At the GGA-PBEsol level, Ti<sub>2</sub>MgO<sub>4</sub> (Fd-3m) (+2% isotropic strain within the (110) plane) shows a density of states within about 0.4 eV of the Fermi level of 0.597 states/eV per atom, an energy relative to the unstrained cell of 6.939 meV/atom and a mean in-plane stress, positive in tension of 5.185 GPa.
According to PBEsol+D3(BJ), Au<sub>3</sub>RbS<sub>2</sub> (P-3m1) (remark: doubtful: it relaxed to a cell whose proportions differ from the given one's by over 8%) has a hole mass (harmonic mean over directions) of 0.308 m_e.
At the GGA-PBEsol level, BaCsN<sub>3</sub>O<sub>6</sub> (R3) shows an elastic constant C33 of 20.34 GPa, an elastic constant C44 of 8.51 GPa, a Poisson's ratio (Hill average) of 0.347, a longitudinal speed of sound in a polycrystal of 2.659 km/s, a transverse speed of sound in a polycrystal of 1.287 km/s and an elastic Debye temperature of 162.0 K.
At the HSE06+D3(BJ) level, dehydroxylated pyrophyllite (Al<sub>2</sub>Si<sub>4</sub>O<sub>11</sub>) shows a calculated smallest direct gap of 6.182 eV.
According to PET-OMat-S (machine-learned potential), CoTiGe (P-62m) has a volume of 13.8 Å³/atom.
According to HSE, VTi<sub>3</sub>Si<sub>2</sub> (Cmmm) has a density of states within about 0.2 eV of the Fermi level of 0.556 states/eV per atom.
According to HSE, Sn<sub>3</sub>VO<sub>8</sub> (Immm) has a volume of 11.4 Å³/atom.
According to PBEsol+DMFT, Al<sub>3</sub>Rh (Pm-3n) has a largest lasting moment of a d shell in the paramagnet of 0.029 μB, a largest instantaneous moment of a d shell of 1.147 μB and a mass enhancement of the quasiparticles of 1.042.
According to r²SCAN, Pd<sub>2</sub>SrSiP (I4mm) has a lattice constant a of 4.260 Å, a lattice constant c of 9.905 Å, a density of 6.644 g/cm³ and a mean distance to the nearest neighbour of 2.554 Å.
At the PET-OMat-S (machine-learned potential) level, BiMnLaO<sub>6</sub> (P312) (remark: not the ground state) shows a bulk modulus of 122 GPa.
According to GGA-PBEsol, InCoSi (P2<sub>1</sub>/m) (+1% isotropic strain within the (010) plane) has a density of states within about 0.2 eV of the Fermi level of 0.540 states/eV per atom, an energy relative to the unstrained cell of 2.094 meV/atom and a mean in-plane stress, positive in tension of 2.171 GPa.
According to EAM (force field), ε-iron (-1.5% isotropic strain within the (11-20) plane) has an energy relative to the unstrained cell of 1.496 meV/atom and a mean in-plane stress, positive in tension of -1.274 GPa.